Q: What does r2SCAN-D4//ωB97X-D3(BJ) give for the gas-phase dissociative electron attachment e⁻ + Te(SiH3)2 → Te(SiH3) + SiH3⁻ (remark: not checked against measurements)?
A: The 0 K thermochemical threshold energy is 1.28 eV.

Q: What does ωB97M-V//ωB97X-D3(BJ) give for the gas-phase dissociative electron attachment e⁻ + iBu → iPr⁻ + CH2 (parent molecule: isobutyl radical) (remark: not checked against measurements)?
A: The 0 K thermochemical threshold energy is 4.38 eV.

Q: What does CCSD(T)//ωB97X-D3(BJ) give for ion-pair production in the gas phase (e + NbOBr$_{3}$ → NbOBr$_{2}$⁺ + Br⁻ + e) (remark: not checked against measurements; some of this molecule's thresholds have a large triples correction)?
A: The 0 K thermochemical threshold energy is 9.00 eV.

Task: estimate the PBE0-D3(BJ)//ωB97X-D3(BJ) result for the gas-phase dissociative electron attachment e⁻ + ZnCl(hmds) → ZnCl + hmds⁻ (hmds: bis(trimethylsilyl)amido) (remark: not checked against measurements).
Answer: 0 K thermochemical threshold energy 1.35 eV

Task: estimate the PBE0-D3(BJ)//ωB97X-D3(BJ) result for the gas-phase dissociative electron attachment e⁻ + AlMe2Et → AlMe2 + C2H5⁻ (remark: not checked against measurements).
Answer: 0 K thermochemical threshold energy 3.49 eV

Task: estimate the PBE0-D3(BJ)//ωB97X-D3(BJ) result for dissociative electron ionisation of an isolated RuF(CO) molecule giving neutral Ru(CO), F⁺ and 2 outgoing electrons (remark: not checked against measurements).
Answer: 0 K thermochemical threshold energy 21.69 eV

Q: What does r2SCAN-D4//ωB97X-D3(BJ) give for the gas-phase dissociative electron attachment e⁻ + InMe2Ph → InMePh + CH3⁻ (remark: not checked against measurements)?
A: The 0 K thermochemical threshold energy is 2.58 eV.

Q: What does B2GP-PLYP-D3(BJ)//ωB97X-D3(BJ) give for the process e⁻ + Co(O$_{2}$CH)$_{2}$ → Co(O$_{2}$CH) + O$_{2}$CH⁻ (dissociative attachment, gas phase) (remark: not checked against measurements; spin-contaminated; an electronic state is unsure)?
A: The 0 K thermochemical threshold energy is 1.76 eV.

Task: estimate the CCSD(T)//ωB97X-D3(BJ) result for gas-phase negative ion formation via e⁻ + ZrFCl$_{2}$ → ZrFCl + Cl⁻ (remark: not checked against measurements).
Answer: 0 K thermochemical threshold energy 1.84 eV

Q: What does r2SCAN-D4//ωB97X-D3(BJ) give for gas-phase negative ion formation via e⁻ + MoH$_{2}$Cl$_{3}$ → MoH$_{2}$Cl$_{2}$ + Cl⁻ (remark: not checked against measurements)?
A: The 0 K thermochemical threshold energy is -0.19 eV.

Task: estimate the r2SCAN-D4//ωB97X-D3(BJ) result for the fragmentation of an isolated CF$_{3}$CH$_{2}$OH molecule into CF$_{3}$⁻ and CH$_{2}$OH upon electron attachment (parent molecule: 2,2,2-trifluoroethanol) (remark: not checked against measurements).
Answer: 0 K thermochemical threshold energy 2.22 eV

Q: What does ωB97M-V//ωB97X-D3(BJ) give for the reaction IrOI(g) + e⁻ → IrI⁻(g) + O(g) (remark: not checked against measurements; a ground state's spin is unsure; spin-contaminated)?
A: The 0 K thermochemical threshold energy is 2.73 eV.

Task: estimate the ωB97M-V//ωB97X-D3(BJ) result for the reaction NiCl$_{2}$(PH$_{3}$)(g) + e⁻ → NiCl(PH$_{3}$)⁻(g) + Cl(g) (remark: not checked against measurements; unsure, as CCSD(T) disagrees; the double hybrid and the other functionals disagree).
Answer: 0 K thermochemical threshold energy 1.94 eV

Q: What does r2SCAN-D4//ωB97X-D3(BJ) give for the gas-phase dissociative ionization e⁻ + BCl(NMe2) → B(NMe2) + Cl⁺ + 2 e⁻ (remark: not checked against measurements)?
A: The 0 K thermochemical threshold energy is 17.17 eV.

Task: estimate the B2GP-PLYP-D3(BJ)//ωB97X-D3(BJ) result for the gas-phase dissociative ionization e⁻ + c-C5F8 → C5F7 (SMILES F[C]1C(F)=C(F)C(F)(F)C1(F)F) + F⁺ + 2 e⁻ (parent molecule: octafluorocyclopentene) (remark: this method's mean absolute error is over its lab check's limit).
Answer: 0 K thermochemical threshold energy 21.85 eV

Q: What does r2SCAN-D4//ωB97X-D3(BJ) give for the gas-phase ion-pair formation e⁻ + GaMe2(OtBu) → GaMe(OtBu)⁺ + CH3⁻ + e⁻ (remark: not checked against measurements)?
A: The 0 K thermochemical threshold energy is 9.34 eV.

Q: What does B2GP-PLYP-D3(BJ)//ωB97X-D3(BJ) give for the gas-phase dissociative electron attachment e⁻ + TiF4(PMe3) → TiF3(PMe3)⁻ + F (remark: not checked against measurements)?
A: The 0 K thermochemical threshold energy is 5.21 eV.

Task: estimate the PBE0-D3(BJ)//ωB97X-D3(BJ) result for the fragmentation of an isolated HfO(OH)$_{2}$ molecule into HfO(OH)⁻ and OH upon electron attachment (remark: not checked against measurements).
Answer: 0 K thermochemical threshold energy 3.55 eV

Task: estimate the PBE0-D3(BJ)//ωB97X-D3(BJ) result for the gas-phase dissociative ionization e⁻ + nacnac → CH3NCCHC(CH3)NCH3 + CH3⁺ + 2 e⁻ (parent molecule: the neutral radical of the N,N'-dimethyl-2,4-pentanediiminato ligand) (remark: not checked against measurements).
Answer: 0 K thermochemical threshold energy 11.78 eV

Q: What does B2GP-PLYP-D3(BJ)//ωB97X-D3(BJ) give for the gas-phase ion-pair formation e⁻ + TaO(OH) → TaO⁺ + OH⁻ + e⁻ (remark: not checked against measurements)?
A: The 0 K thermochemical threshold energy is 11.11 eV.

Q: What does CCSD(T)//ωB97X-D3(BJ) give for ion-pair production in the gas phase (e + CFClBr → CClBr⁺ + F⁻ + e) (remark: not checked against measurements)?
A: The 0 K thermochemical threshold energy is 9.78 eV.

Task: estimate the r2SCAN-D4//ωB97X-D3(BJ) result for the gas-phase ion-pair formation e⁻ + ZrCpCl → ZrCp⁺ + Cl⁻ + e⁻ (remark: not checked against measurements).
Answer: 0 K thermochemical threshold energy 7.47 eV

Q: What does ωB97M-V//ωB97X-D3(BJ) give for the gas-phase electron-impact dissociative ionization e + MoO$_{2}$ClI → MoO$_{2}$I⁺ + Cl + 2e (remark: not checked against measurements)?
A: The 0 K thermochemical threshold energy is 13.23 eV.

Q: What does B2GP-PLYP-D3(BJ)//ωB97X-D3(BJ) give for the fragmentation of an isolated CF$_{3}$CH$_{2}$CHF$_{2}$ molecule into CF$_{3}$CH$_{2}$⁻ and CHF$_{2}$ upon electron attachment (parent molecule: 1,1,1,3,3-pentafluoropropane) (remark: not checked against measurements)?
A: The 0 K thermochemical threshold energy is 2.55 eV.